Sr2P2O7 (space group C2/m) / DD-r2SCANH / calculated maximum gap around the Fermi energy 9.010 eV / calculated HOMO-LUMO gap 9.010 eV
CsAg3F6 (space group P1), Cd substituting for Ag (site 1 of 3), 1 in 9 / r²SCAN (remark: doubtful: the cells may be in different spin or electronic states, so their differences needn't come from the stated change) / energy of substitution -3.21 eV